Simulation summary

Within r2SCAN+U, Sr3Mn2PuO9 (space group C2/m) is found to have an average electron effective mass of 0.61 m₀.
Within r2SCAN, TiPt<sub>2</sub> (space group #71) is found to have a calculated band gap in the presence of spin-orbit coupling of 0.00 eV.
Within r2SCAN, LaAu<sub>2</sub>GaSi (space group #129) is found to have a mean atoms-in-molecules (AIM) basin volume for La of 21.6 Å^3, a mean atoms-in-molecules (AIM) basin volume for Au of 24.0 Å^3, a mean atoms-in-molecules (AIM) basin volume for Ga of 15.9 Å^3 and a mean atoms-in-molecules (AIM) basin volume for Si of 15.3 Å^3.
Within r2SCAN, NiPtCu (space group #129) is found to have a real part of the dielectric function at 633 nm of -13 and a dielectric loss factor ε″ at 633 nm wavelength of 19.
Within r2SCAN+rVV10, C<sub>5</sub>H<sub>5</sub>Cl<sub>2</sub>CuNO (space group #14) is found to have a mean net atomic charge of N from Bader analysis of -0.78 e, a mean net atomic charge of H from Bader analysis of 0.14 e, a mean net atomic charge of Cu from Bader analysis of 1.07 e, a mean net atomic charge of C from Bader analysis of 0.19 e, a mean net atomic charge of O from Bader analysis of -0.70 e and a mean net atomic charge of Cl from Bader analysis of -0.62 e.
CsI<sub>2</sub> (space group #139) was studied in r2SCAN+rVV10 shifted to the HSE06 gap, where its static refractive index n(0) equals 2.34, its optical dielectric constant equals 5.45, its long-wavelength refractive-index anisotropy equals 1.460, its optical birefringence at 589 nm equals 4.618, its direct absorption edge (α = 1 μm⁻¹) equals 2.14 eV and its calculated absorption edge offset above E<sub>g</sub> equals 0.03 eV.
Within HSE06, Be<sub>2</sub>SnSiP<sub>4</sub> (space group #82) is found to have a calculated E<sub>g</sub> (direct) of 1.91 eV, a calculated band gap in the presence of spin-orbit coupling of 1.60 eV and a calculated smallest direct gap including spin–orbit coupling (SOC) of 1.88 eV.
Tl<sub>3</sub>Bi<sub>2</sub>ScTe<sub>6</sub> (space group #12) was studied in r2SCAN+rVV10, where its absolute value of the nuclear quadrupole coupling constant of scandium equals 0.864 MHz and its frequency of the uppermost Sc NQR line equals 0.174 MHz.
TlPrMo<sub>2</sub>O<sub>8</sub> (space group #126) was studied in r2SCAN shifted to the HSE06 gap, where its static refractive index n(0) equals 2.08, its optical dielectric constant equals 4.35, its n(589 nm) equals 2.14, its long-wavelength refractive-index anisotropy equals 0.034, its optical birefringence at 589 nm equals 0.040 and its Abbe's number equals 26.
Within r2SCAN, Sc<sub>4</sub>Au<sub>5</sub>Al (space group #123) is found to have a calculated band gap in the presence of spin-orbit coupling of 0.00 eV.
IrO2 (space group P42/mnm) was studied in HSE06, where its calculated band gap in the presence of spin-orbit coupling equals 0.00 eV. Experiment gives it a band gap of 0 eV (rutile, metallic, no gap).
ZnMnO<sub>3</sub> (space group #62) was studied in r2SCAN+U shifted to the HSE06 gap, where its index of refraction along a at a wavelength of 589 nm equals 2.99, its index of refraction along b at a wavelength of 589 nm equals 3.02 and its RI at 589 nm (along c) equals 2.89.
diyttrium tritelluride (Y<sub>2</sub>Te<sub>3</sub>) (space group #2) was studied in r2SCAN+rVV10 shifted to the HSE06 gap, where its static refractive index n(0) equals 2.83, its optical dielectric constant equals 7.99, its n(589 nm) equals 3.54, its long-wavelength refractive-index anisotropy equals 0.051, its optical birefringence at 589 nm equals 0.115 and its direct absorption edge (α = 1 μm⁻¹) equals 2.12 eV.
thallium iron trichloride (TlFeCl<sub>3</sub>) (space group #12) was studied in r2SCAN+U+rVV10, where its mean net atomic charge of Tl from Bader analysis equals 0.78 e, its mean net atomic charge of Fe from Bader analysis equals 1.31 e and its mean net atomic charge of Cl from Bader analysis equals -0.70 e.
Within r2SCAN, Ba<sub>2</sub>Zn<sub>4</sub>Ga<sub>3</sub>Ge (space group #115) is found to have a Ba-5d N(E<sub>F</sub>) per eV per Ba atom of 0.59, a Zn-3d N(E<sub>F</sub>) per eV per Zn atom of 0.017, a Ga-4s N(E<sub>F</sub>) per eV per Ga atom of 0.062, a Ga-4p N(E<sub>F</sub>) per eV per Ga atom of 0.62, a Ge-4s N(E<sub>F</sub>) per eV per Ge atom of 0.047 and a Ge-4p N(E<sub>F</sub>) per eV per Ge atom of 0.58.
Within r2SCAN, Sc<sub>2</sub>TiSnN (space group #123) is found to have an E<sub>f</sub> of -1.19 eV/atom.
Rb<sub>2</sub>(NH<sub>3</sub>)<sub>2</sub>C<sub>2</sub> (space group #12) was studied in HSE06, where its calculated VBM–CBM gap equals 5.21 eV.
Within r2SCAN, La<sub>2</sub>HgO<sub>4</sub> (space group #12) is found to have a mean atoms-in-molecules (AIM) basin volume for La of 18.8 Å^3, a mean atoms-in-molecules (AIM) basin volume for Hg of 25.8 Å^3 and a mean atoms-in-molecules (AIM) basin volume for O of 15.1 Å^3.
Hf<sub>2</sub>GaSi (space group #11) was studied in r2SCAN, where its 5d-projected electron count per Hf site in the occupied bands equals 3.2, its band center ε_5d − E<sub>F</sub> of occupied Hf states equals -2.25 eV, its 4s-projected electron count per Ga site in the occupied bands equals 1.0, its band center ε_4s − E<sub>F</sub> of occupied Ga states equals -7.28 eV, its 4p-projected electron count per Ga site in the occupied bands equals 2.4 and its band center ε_4p − E<sub>F</sub> of occupied Ga states equals -3.31 eV.
Within r2SCAN+rVV10, Cs<sub>3</sub>PuSb<sub>2</sub>Te<sub>6</sub> (space group #12) is found to have a V/N of 39.7 Å3/atom.
YAsTe (space group #62) was studied in r2SCAN+SOC, where its VB spin splitting equals 0.00 meV, its k-linear spin-splitting coefficient of the valence band equals 0.00 eV Å, its energy separation of the spin-split conduction bands equals 0.00 meV and its conduction band spin splitting parameter α<sub>c</sub> equals 0.00 eV Å.
Within r2SCAN, CaY<sub>2</sub>Ir<sub>2</sub> (space group #127) is found to have a calculated VBM–CBM gap of 0.00 eV.
ScZr6Zn (space group Amm2) was studied in r2SCAN, where its ε<sub>2</sub>^inter(3 eV) equals 16 and its ε<sub>2</sub>^inter(5 eV) equals 6.7.
Within r2SCAN, Ir<sub>3</sub>ZnIn<sub>2</sub> (space group #123) is found to have a lightness (L*) of 76, a CIELAB a* of 1, a colour coordinate b* of 4 and a CIELAB chroma C* of 4.